Compound	Space group	Case	Theory	Remark	Result
1T-HfS2	P-3m1	Au on Hf's site	DD-RSH-CAM	this charge state isn't settled	distance from the Au atom to its nearest neighbour, S (charge -3) 2.32 Å; displacement of the Au atom from the lattice site (charge -3) 1.44 Å
stibnite antimony trisulfide	Pnma	Au-for-Sb substitution (Au_Sb), on the 4c site with 6 S neighbours at a mean 2.84 Å	hybrid DFT (HSE06)	-	distance from the Au atom to its nearest neighbour, S (charge +2) 2.35 Å; displacement of the Au atom from the lattice site (charge +2) 1.01 Å; distance from the Au atom to its nearest neighbour, S (charge 0) 2.36 Å; displacement of the Au atom from the lattice site (charge 0) 0.90 Å; distance from the Au atom to its nearest neighbour, S (charge -2) 2.36 Å; displacement of the Au atom from the lattice site (charge -2) 1.44 Å